[r2SCAN+rVV10] α-In2Se3-type monolayer of Ga2S3 in its polar form, the polar form is taken with its fourfold metal below and sixfold above, doped by two symmetric gates, carriers at 300 K, atoms held fixed (remark: not checked against measurements; rough if the carriers fill a light pocket): Fermi level position with respect to the VBM for 10×10¹³ holes/cm² = -51 meV, Fermi level position with respect to the VBM for 3×10¹³ holes/cm² = 4 meV, Fermi level position with respect to the VBM for 1×10¹³ holes/cm² = 40 meV, Fermi level relative to the conduction band minimum at an electron density of 1×10¹³ cm⁻² = -14 meV, Fermi level relative to the conduction band minimum at an electron density of 3×10¹³ cm⁻² = 31 meV
[PBEsol] NbOI2-type monolayer of NbOI2 in its polar form, doped by two symmetric gates, carriers at 300 K, atoms held fixed (remark: not checked against measurements; rough if the carriers fill a light pocket): Fermi level position with respect to the VBM for 10×10¹³ holes/cm² = -46 meV, Fermi level position with respect to the VBM for 3×10¹³ holes/cm² = 3 meV, Fermi level position with respect to the VBM for 1×10¹³ holes/cm² = 35 meV, Fermi level relative to the conduction band minimum at an electron density of 1×10¹³ cm⁻² = 63 meV, Fermi level relative to the conduction band minimum at an electron density of 3×10¹³ cm⁻² = 129 meV